Task: estimate the r2SCAN on HSE06 geometries result for the Zr–N complex (Zr(Hf)–N(i)) in monoclinic hafnium(IV) oxide (charge +2, spin 1/2, about C1 symmetry, nucleus: Hf with 7 O at 2.03 to 2.43 Å, 3.28 Å from the atom with the most spin).
Answer: net spin within the atom's Voronoi cell 0.008 electrons

Task: estimate the DFT-HSE06 result for the Au–Li complex (Au(Si)–Li(i)) in elemental silicon (charge 0, spin 1, about C3v symmetry, nucleus: Si with 4 Si at 2.33 to 2.35 Å, 6.11 Å from the atom with the most spin, mean of 3 alike) (remark: the ground state is unsure).
Answer: net spin within the atom's Voronoi cell 0.022 electrons, s-orbital spin population in the atom's PAW sphere 0.002 electrons, PAW-sphere p spin population of the atom 0.010 electrons and N_d↑ − N_d↓ in the atom's PAW sphere 0.001 electrons

Task: estimate the DFT-HSE06 result for Rh on Zr's site in monoclinic ZrO2 in P21/c (charge 0, spin 1/2, about C1 symmetry, nucleus: Zr with 7 O at 2.06 to 2.28 Å, 3.41 Å from the atom with the most spin).
Answer: net spin within the atom's Voronoi cell 0.001 electrons, s-orbital spin population in the atom's PAW sphere 0.001 electrons and N_d↑ − N_d↓ in the atom's PAW sphere 0.001 electrons

Task: estimate the r2SCAN on HSE06 geometries result for Zn on Hf's site in HfSiO4 in I41/amd (charge -1, spin 1/2, about Cs symmetry, nucleus: Si with 4 O at 1.57 to 1.67 Å, 1.67 Å from the atom with the most spin) (remark: this charge is never the stable one).
Answer: net spin within the atom's Voronoi cell -0.016 electrons

Q: What does PBEsol on HSE06 geometries give for the O–Si complex (O(C)–Si(C)) in 4H-carborundum (4H polytype, charge +1, spin 1/2, on the hexagonal site of C and the quasi-cubic site of C, about Cs symmetry, nucleus: Si with 4 Si at 2.15 to 2.20 Å, part of the defect, 3.12 Å from the atom with the most spin) (remark: this charge is never the stable one)?
A: The net spin within the atom's Voronoi cell is 0.011 electrons.

Q: What does PBEsol on HSE06 geometries give for Ag on Ti's site in tetragonal SrTiO3 in I4/mcm (charge -1, spin 1, about C1 symmetry, nucleus: Ti with 6 O at 1.88 to 2.04 Å, 3.94 Å from the atom with the most spin) (remark: some of the distortion may be the host's own)?
A: The net spin within the atom's Voronoi cell is 0.022 electrons.

Task: estimate the PBEsol on HSE06 geometries result for Si-site Os (Os(Si)) in β-trisilicon tetranitride (charge -1, spin 1/2, about Cs symmetry, nucleus: Os with 5 N at 1.89 to 2.46 Å, part of the defect and with the most spin).
Answer: net spin within the atom's Voronoi cell 0.586 electrons

Q: What does DD-PBE0 on HSE06 geometries give for the Mn interstitial (Mn(i)) in germanium (at the measured lattice, charge +2, spin 5/2, about Td symmetry, nucleus: Ge with 4 Ge at 2.44 to 2.45 Å, 4.71 Å from the atom with the most spin, mean of 12 alike)?
A: The net spin within the atom's Voronoi cell is 0.008 electrons.

Task: estimate the r2SCAN on HSE06 geometries result for Hf on Al's site next to Zr on Al's site in α-Al2O3 in R-3c (charge +1, spin 1/2, about C3 symmetry, nucleus: O with 3 Al at 1.85 to 2.01 Å and 1 Hf at 2.00 Å, 4.04 Å from the atom with the most spin, mean of 3 alike).
Answer: net spin within the atom's Voronoi cell 0.015 electrons

Q: What does PBEsol on HSE06 geometries give for Au on Si's site in zinc-blende SiGe in F-43m (an ordered alloy, charge +1, spin 1, about C1 symmetry, nucleus: Si with 4 Ge at 2.39 to 2.40 Å, 3.96 Å from the atom with the most spin) (remark: the ground state is unsure)?
A: The net spin within the atom's Voronoi cell is 0.038 electrons.

Q: What does PBEsol on HSE06 geometries give for the Cd–Fe complex (Cd(Ga)–Fe(Ga)) in gallium mononitride (charge 0, spin 2, about C1 symmetry, nucleus: Fe with 4 N at 1.85 to 1.96 Å, part of the defect and with the most spin)?
A: The net spin within the atom's Voronoi cell is 3.216 electrons.

Q: What does DD-PBE0 on HSE06 geometries give for the Zn–vacancy complex (Zn(Sn)–V(O)) in rutile tin(IV) oxide (charge +1, spin 1/2, about Cs symmetry, nucleus: Sn with 6 O at 1.99 to 2.17 Å, 2.17 Å from the atom with the most spin)?
A: The net spin within the atom's Voronoi cell is -0.006 electrons.

Task: estimate the PBEsol on HSE06 geometries result for N on O's site next to a vacancy of O in HfZrO4 in Pc (polar orthorhombic phase, Hf and Zr in alternate (001) planes, charge 0, spin 1/2, on the O site with 1 Hf and 2 Zr at a mean 2.11 Å and the O site with 2 Hf and 2 Zr at a mean 2.19 Å, about C1 symmetry, nucleus: Hf with 6 O at 2.06 to 2.27 Å and 1 N at 2.15 Å, 6.39 Å from the atom with the most spin).
Answer: net spin within the atom's Voronoi cell 0.012 electrons

Q: What does r2SCAN on HSE06 geometries give for the O–Sn complex (O(As)–Sn(Ga)) in gallium monoarsenide (charge +1, spin 1/2, about C3v symmetry, nucleus: As with 4 Ga at 2.44 to 2.46 Å, 4.81 Å from the atom with the most spin, mean of 3 alike) (remark: this charge is never the stable one)?
A: The net spin within the atom's Voronoi cell is 0.001 electrons.

Task: estimate the PBEsol on HSE06 geometries result for Cr on Ti's site in anatase TiO2 in I41/amd (charge 0, spin 1, about C2v symmetry, nucleus: Cr with 6 O at 1.77 to 2.06 Å, part of the defect and with the most spin).
Answer: net spin within the atom's Voronoi cell 1.829 electrons

Q: What does DD-PBE0 on HSE06 geometries give for Mg-site Zn (Zn(Mg)) in magnesium monoxide (charge +1, spin 1/2, about D2h symmetry, nucleus: Zn with 6 O at 2.02 to 2.13 Å, part of the defect, 2.02 Å from the atom with the most spin)?
A: The net spin within the atom's Voronoi cell is 0.106 electrons.

Q: What does r2SCAN on HSE06 geometries give for the Hf–Li complex (Hf(Ga)–Li(Ga)) in beta-gallium sesquioxide (charge 0, spin 1/2, on the Ga site with 6 O at a mean 2.00 Å and the Ga site with 6 O at a mean 2.00 Å, about C1 symmetry, nucleus: Hf with 6 O at 1.93 to 2.23 Å, part of the defect, 4.73 Å from the atom with the most spin)?
A: The net spin within the atom's Voronoi cell is 0.000 electrons.

Task: estimate the PBEsol on HSE06 geometries result for Ge-site Fe (Fe(Ge)) in rutile germanium(IV) oxide (charge +1, spin 3/2, about D2h symmetry, nucleus: Fe with 6 O at 1.84 to 1.88 Å, part of the defect and with the most spin) (remark: not a gapped ground state in this method).
Answer: net spin within the atom's Voronoi cell 2.007 electrons

Task: estimate the PBEsol on HSE06 geometries result for the N–vacancy complex (N(O)–V(Y)) in cubic yttrium sesquioxide (charge +1, spin 1/2, on the Y site with 6 O at a mean 2.28 Å, about C1 symmetry, nucleus: Y with 6 O at 2.22 to 2.43 Å, 3.62 Å from the atom with the most spin).
Answer: net spin within the atom's Voronoi cell 0.005 electrons

Q: What does r2SCAN on HSE06 geometries give for La-site Ni (Ni(La)) in A-type lanthanum sesquioxide (charge -2, spin 1/2, about C1 symmetry, nucleus: La with 7 O at 2.33 to 2.98 Å, 3.51 Å from the atom with the most spin, mean of 2 alike)?
A: The net spin within the atom's Voronoi cell is 0.000 electrons.

Task: estimate the r2SCAN on HSE06 geometries result for the Mg–Mg complex (Mg(Ga)–Mg(Ga)) in gallium monophosphide (charge -1, spin 1/2, about C2v symmetry, nucleus: Ga with 4 P at 2.31 to 2.37 Å, 2.31 Å from the atom with the most spin, mean of 2 alike) (remark: probably depends on the cell's size).
Answer: net spin within the atom's Voronoi cell -0.001 electrons

Task: estimate the r2SCAN on HSE06 geometries result for Si-site Cr (Cr(Si)) in sinoite (disilicon dinitride oxide) (charge -1, spin 3/2, about C1 symmetry, nucleus: Si with 1 O at 1.63 Å and 3 N at 1.68 to 1.74 Å, 3.17 Å from the atom with the most spin).
Answer: net spin within the atom's Voronoi cell 0.011 electrons

Q: What does PBEsol on HSE06 geometries give for F on O's site next to interstitial H in ZrSiO4 in I41/amd (charge +1, spin 1/2, about C1 symmetry, nucleus: Zr with 7 O at 2.12 to 2.49 Å and 1 F at 2.35 Å, with the most spin) (remark: this charge is never the stable one)?
A: The net spin within the atom's Voronoi cell is 0.519 electrons.

Task: estimate the DFT-HSE06 result for As on Si's site next to Ga on Si's site in α-quartz SiO2 in P3221 (charge +1, spin 1/2, about C1 symmetry, nucleus: Ga with 4 O at 1.75 to 1.94 Å, part of the defect, 1.94 Å from the atom with the most spin) (remark: HSE06, which gave the structure, may spread the hole too far).
Answer: net spin within the atom's Voronoi cell -0.007 electrons, s-orbital spin population in the atom's PAW sphere -0.004 electrons, PAW-sphere p spin population of the atom -0.009 electrons and N_d↑ − N_d↓ in the atom's PAW sphere 0.002 electrons